{"formula": "FeCo2Ni", "sg": "P4/mmm", "case": "on the lattice of WCo2Ni", "xc": "DFT-r2SCAN", "near-Fermi-level density of states (DOS, window half-width ≈ 0.2 eV) [states/eV per atom]": 0.742, "⟨vF⟩ [10⁵ m/s]": 4.055, "spin polarization near the Fermi level [%]": -66.27, "GH [GPa]": 58.85, "Hill-averaged Young's modulus [GPa]": 157.9, "elastic stiffness coefficient c11 [GPa]": 186.1}
{"formula": "CoMo", "sg": "#166", "xc": "r²SCAN+SOC", "remark": "not the ground state", "near-Fermi-level density of states (DOS, window half-width ≈ 0.2 eV) [states/eV per atom]": 0.823, "maximum local spin moment [μ_B]": 1.700, "magnitude of the largest atomic orbital magnetic moment [μ_B]": 0.079}
{"formula": "TiSe", "sg": "#62", "case": "under biaxial strain of -3.6% in the (001) plane", "xc": "GAM", "near-Fermi-level density of states (DOS, window half-width ≈ 0.2 eV) [states/eV per atom]": 0.485, "energy difference ΔE with respect to the unstrained lattice [meV/atom]": 28.38, "half-trace of the in-plane stress tensor (compression negative) [GPa]": -6.774}
{"formula": "Ni7Cr", "sg": "#123", "xc": "HLE17", "near-Fermi-level density of states (DOS, window half-width ≈ 0.2 eV) [states/eV per atom]": 1.389, "spin polarization near the Fermi level [%]": -37.68}
{"formula": "NpRh2Si2", "sg": "I4/mmm", "xc": "OFR2", "near-Fermi-level density of states (DOS, window half-width ≈ 0.2 eV) [states/eV per atom]": 1.043, "spin polarization near the Fermi level [%]": 55.30, "maximum local spin moment [μ_B]": 3.640}
{"formula": "OsTiSr2O6", "sg": "#225", "xc": "WC", "near-Fermi-level density of states (DOS, window half-width ≈ 0.2 eV) [states/eV per atom]": 0.489}
{"formula": "GaPdRhNi", "sg": "#216", "case": "under biaxial strain of -1% in the (001) plane", "xc": "DFT (LDA)", "near-Fermi-level density of states (DOS, window half-width ≈ 0.2 eV) [states/eV per atom]": 1.201, "⟨vF⟩ [10⁵ m/s]": 1.642, "spin polarization near the Fermi level [%]": -47.47, "maximum local spin moment [μ_B]": 0.443, "energy difference ΔE with respect to the unstrained lattice [meV/atom]": 0.799, "half-trace of the in-plane stress tensor (compression negative) [GPa]": -0.860}
{"formula": "TiSe2", "sg": "#186", "case": "under biaxial strain of -3% in the (0001) plane", "xc": "HSE06+D3(BJ)", "near-Fermi-level density of states (DOS, window half-width ≈ 0.2 eV) [states/eV per atom]": 0.199}
{"formula": "AgLaSbF", "sg": "#129", "case": "lattice parameters set to LaAgAsF values", "xc": "LAK", "near-Fermi-level density of states (DOS, window half-width ≈ 0.2 eV) [states/eV per atom]": 0.027}
{"formula": "MoSi4C5", "sg": "R3m", "case": "-1% biaxial strain in the (0001) plane", "xc": "DFT-PBEsol", "near-Fermi-level density of states (DOS, window half-width ≈ 0.2 eV) [states/eV per atom]": 0.148, "energy difference ΔE with respect to the unstrained lattice [meV/atom]": 3.949, "half-trace of the in-plane stress tensor (compression negative) [GPa]": -5.794}
{"formula": "NiIr5", "sg": "Cmmm", "case": "-1% biaxial strain in the (001) plane", "xc": "SCAN+rVV10", "near-Fermi-level density of states (DOS, window half-width ≈ 0.2 eV) [states/eV per atom]": 1.217}
{"formula": "YS", "sg": "#216", "xc": "vdW-DF-cx", "near-Fermi-level density of states (DOS, window half-width ≈ 0.2 eV) [states/eV per atom]": 0.543, "⟨vF⟩ [10⁵ m/s]": 5.403}
{"formula": "Al2In2N3Sb", "sg": "#160", "xc": "OFR2", "near-Fermi-level density of states (DOS, window half-width ≈ 0.2 eV) [states/eV per atom]": 0.190}
{"formula": "Zr4C2AsSe", "sg": "#187", "xc": "DFT-PBEsol", "near-Fermi-level density of states (DOS, window half-width ≈ 0.2 eV) [states/eV per atom]": 0.379}
{"formula": "Au2Sr", "sg": "#191", "case": "lattice parameters set to BaAu2 values", "xc": "LAK", "near-Fermi-level density of states (DOS, window half-width ≈ 0.2 eV) [states/eV per atom]": 0.294, "⟨vF⟩ [10⁵ m/s]": 8.572}
{"formula": "AlPd2Y3", "sg": "#123", "xc": "WC", "near-Fermi-level density of states (DOS, window half-width ≈ 0.2 eV) [states/eV per atom]": 0.641}
{"formula": "CuAg4Ba2Ge3", "sg": "#115", "case": "under biaxial strain of +1.5% in the (001) plane", "xc": "optB86b-vdW", "remark": "doubtful", "near-Fermi-level density of states (DOS, window half-width ≈ 0.2 eV) [states/eV per atom]": 0.429}
{"formula": "GdTe2", "sg": "#129", "case": "+1% uniaxial strain parallel to [001]", "xc": "DFT-PBEsol", "remark": "doubtful", "near-Fermi-level density of states (DOS, window half-width ≈ 0.2 eV) [states/eV per atom]": 0.814}
{"formula": "A15 V3Ge", "xc": "DFT (LDA)", "near-Fermi-level density of states (DOS, window half-width ≈ 0.2 eV) [states/eV per atom]": 1.599}
{"formula": "NbBi2CaO6", "sg": "#146", "xc": "SCAN", "near-Fermi-level density of states (DOS, window half-width ≈ 0.2 eV) [states/eV per atom]": 0.212}
{"formula": "Ru2BaSiP", "sg": "#107", "xc": "OFR2", "near-Fermi-level density of states (DOS, window half-width ≈ 0.2 eV) [states/eV per atom]": 0.417}
{"formula": "Mg5PdIn2", "sg": "I4/mmm", "xc": "SCAN", "remark": "doubtful", "near-Fermi-level density of states (DOS, window half-width ≈ 0.2 eV) [states/eV per atom]": 0.311}
{"formula": "V3B4", "sg": "#71", "case": "[001]–[010] shear strain: +1.5%", "xc": "SCAN+rVV10", "near-Fermi-level density of states (DOS, window half-width ≈ 0.2 eV) [states/eV per atom]": 0.389}
{"formula": "PtMo2S6", "sg": "#164", "xc": "DFT (LDA)", "near-Fermi-level density of states (DOS, window half-width ≈ 0.2 eV) [states/eV per atom]": 0.276}